First-principles data

Formula & Symmetry & Case & Theory & Remark & Result \\
\hline
In2Al5As4P3 & R3m & - & PBEsol & - & lowest optical phonon at the zone centre (negative if imaginary) 34.22 cm⁻¹ \\
BiMoN3 & Cmcm & -3% biaxial strain in the (001) plane & PBEsol & - & lowest optical phonon at the zone centre (negative if imaginary) 61.04 cm⁻¹ \\
CdSiP2 & I-42d & +1% uniaxial strain along [100] & PET-OMAD-S (machine-learned potential) & - & lowest optical phonon at the zone centre (negative if imaginary) 62.80 cm⁻¹ \\
GeInSb$_{2}$ & R-3m, No. 166 & - & HISS & - & lowest optical phonon at the zone centre (negative if imaginary) 72.94 cm⁻¹ \\
C$_{2}$SiTi & P3m1, No. 156 & - & r2SCAN & - & lowest optical phonon at the zone centre (negative if imaginary) 207.9 cm⁻¹; mean lattice thermal conductivity at 300 K 101.0 W/(m K); lattice thermal conductivity across the c axis at 300 K 118.2 W/(m K); lattice thermal conductivity along the c axis at 300 K 66.78 W/(m K); mean lattice thermal conductivity at 300 K with a single isotope of each element 109.2 W/(m K) \\
K4Na2PAs & P-6m2 & - & HISS & - & lowest optical phonon at the zone centre (negative if imaginary) 62.17 cm⁻¹ \\
ordered Al$_{0.5}$In$_{0.5}$P$_{0.25}$As$_{0.75}$ & C2/m, No. 12 & (001) in-plane biaxial strain of +3.6%, no out-of-plane cell relaxation & CHGNet 0.3.0 (machine-learned potential) & - & lowest optical phonon at the zone centre (negative if imaginary) -196.1 cm⁻¹ \\
BiCu$_{2}$LaO$_{2}$Se$_{2}$ & P4mm, No. 99 & (100) in-plane biaxial strain of +1% & HSE06 & - & lowest optical phonon at the zone centre (negative if imaginary) 30.13 cm⁻¹ \\
magnesium beryllium zinc sulfide (Mg$_{2}$BeZnS$_{4}$) & R3m, No. 160 & - & PBEsol & - & lowest optical phonon at the zone centre (negative if imaginary) 28.50 cm⁻¹; mean electronic relative permittivity 4.905; mean lattice thermal conductivity at 300 K 9.160 W/(m K); lattice thermal conductivity across the c axis at 300 K 11.22 W/(m K); mean lattice thermal conductivity at 300 K with a single isotope of each element 9.460 W/(m K); long-wavelength refractive index (mean over directions) 2.215 \\
MgSc$_{2}$Au intermetallic & P4/mmm, No. 123 & - & MACE-MPA-0 (machine-learned potential) & - & lowest optical phonon at the zone centre (negative if imaginary) 86.15 cm⁻¹ \\
LaH2I & R-3m & +1.5% shear strain between [11-20] and [1-100] & rVV10 & - & lowest optical phonon at the zone centre (negative if imaginary) 36.27 cm⁻¹ \\
francium copper sulfide (FrCu$_{3}$S$_{2}$) & P-3m1, No. 164 & - & PET-MAD-S 1.6 (machine-learned potential) & doubtful: it relaxed to a cell whose proportions differ from the given one's by over 8% & lowest optical phonon at the zone centre (negative if imaginary) 45.73 cm⁻¹ \\
Mn$_{3}$FeNi$_{2}$ intermetallic & P4/mmm, No. 123 & (110) in-plane biaxial strain of +1.5% & SevenNet-l3i5 (machine-learned potential) & - & lowest optical phonon at the zone centre (negative if imaginary) 125.2 cm⁻¹ \\
titanium aluminum carbide (TiAlC$_{2}$) & P4/mmm, No. 123 & - & PBEsol & - & lowest optical phonon at the zone centre (negative if imaginary) 215.5 cm⁻¹; resistivity from phonons at 300 K (in the basal plane) 18.23 μΩ cm; resistivity from phonons at 300 K (along c) 15.90 μΩ cm; electron-phonon coupling constant λ 0.595; electrons' mean free path at 300 K 5.123 nm \\
zirconium tin sulfide (Zr$_{2}$Sn$_{3}$S$_{10}$) & P-3m1, No. 164 & - & LDA & - & lowest optical phonon at the zone centre (negative if imaginary) 18.06 cm⁻¹ \\
potassium yttrium bismuth sulfide (K$_{2}$YBiS$_{4}$) & P2/m, No. 10 & ε_[100] = +2.25%, uniaxial & PBEsol & - & lowest optical phonon at the zone centre (negative if imaginary) 60.02 cm⁻¹ \\
MoNbSSe$_{3}$ & P3m1, No. 156 & - & optPBE-vdW & - & lowest optical phonon at the zone centre (negative if imaginary) 19.73 cm⁻¹ \\
copper aluminium ditelluride & Pm, No. 6 & - & PET-OMAD-S+D3(BJ) (machine-learned potential) & doubtful & lowest optical phonon at the zone centre (negative if imaginary) 31.93 cm⁻¹ \\
strontium palladium lithium nitride (Sr$_{2}$PdLiN) & P4/mmm, No. 123 & - & HSE06 & - & lowest optical phonon at the zone centre (negative if imaginary) 53.26 cm⁻¹ \\
Nb$_{4}$Cu$_{3}$ intermetallic & P6/mmm, No. 191 & - & r2SCAN & - & lowest optical phonon at the zone centre (negative if imaginary) 107.2 cm⁻¹ \\
Cu$_{3}$S$_{3}$SeV & R3m, No. 160 & - & r2SCAN & - & lowest optical phonon at the zone centre (negative if imaginary) 87.43 cm⁻¹; mean lattice thermal conductivity at 300 K 8.750 W/(m K); lattice thermal conductivity across the c axis at 300 K 8.424 W/(m K); lattice thermal conductivity along the c axis at 300 K 9.403 W/(m K); mean lattice thermal conductivity at 300 K with a single isotope of each element 8.954 W/(m K) \\
Al$_{4}$SSb$_{4}$Zn & R3m, No. 160 & - & PBEsol & - & lowest optical phonon at the zone centre (negative if imaginary) 36.85 cm⁻¹ \\
GeSiO4 & P2221 & - & PBEsol & - & lowest optical phonon at the zone centre (negative if imaginary) 32.16 cm⁻¹ \\
β-arsenic(III) telluride & R-3m, No. 166 & ε_[0001] = -3%, uniaxial & rVV10 & - & lowest optical phonon at the zone centre (negative if imaginary) -53.52 cm⁻¹ \\